First-principles data

Calculations on the (100) facet of Ni7Fe5 (space group C2/m, #12) (15.8 Å thin film) with HSE06 yield a WF of 4.4 eV. Calculations on the (110) facet of In2Ag2Au7 (space group C2/m, #12) (12.4 Å thin film) with HISS (remark: doubtful: the cells may differ in a second way, such as a distortion that only some of them made, so their differences needn't come from the stated change) yield a WF of 4.4 eV. Calculations on the (10-10) facet of HfScP2 (space group R-3m, #166) (10.6 Å thin film) with vdW-DF2 yield a WF of 4.0 eV. With vdW-DF-C09, we obtain for the (110) surface of Zr2Ta2Rh (space group I4/mmm) (4.7 Å film) a WF of 3.7 eV. With HSE06, we obtain for the (100) facet of Ni6Sc2Si (space group C2/m, #12) (8.3 Å thin film) a WF of 3.8 eV. With MS-B86bl, we obtain for the (110) surface of LaYNi2Ge4 (space group Amm2) (4.4 Å film) a WF of 3.6 eV. With HSEsol+SOC, we obtain for the (110) facet of Co2ZrMg (space group Fm-3m, #225) (6.5 Å thin film) a WF of 4.0 eV. Calculations on the (100) facet of AuPdPtTi (space group I-4m2, #119) (7.9 Å thin film) with mBEEF yield a WF of 4.8 eV. With r2SCAN, we obtain for the (100) facet of RuO2 (space group C2/m, #12) (20.7 Å thin film) a WF of 5.8 eV. Experiment gives RuO2 (tetragonal, P42/mnm) a work function of 5.2 eV. Calculations on the (10-10) facet of AgMg3Ca2 (space group P63/mmc, #194) (15.8 Å thin film) with HSE06 yield a WF of 3.2 eV. With PBEsol, we obtain for the (001) surface of Pt2Ni5 (space group I4/mmm) (12.0 Å film) a WF of 5.7 eV. With WC, we obtain for the (10-10) surface of Hf6VAs2 (space group P-62m) (19.1 Å film) a WF of 3.2 eV. With PBEsol, we obtain for the (100) facet of Mo2WGe6 (space group Fmmm, #69) (9.3 Å thin film) a WF of 4.4 eV. Calculations on the (110) surface of TiNbSi4 (space group F222) (6.2 Å film) with r2SCAN yield a WF of 4.2 eV. Calculations on the (010) facet of NiHf2Ge2 (space group C2/m, #12) (7.8 Å thin film) with LDA yield a WF of 4.3 eV. With PBEsol, we obtain for the (100) facet of WNbGe2Si2 (space group C2/m, #12) (16.3 Å thin film) a WF of 4.3 eV.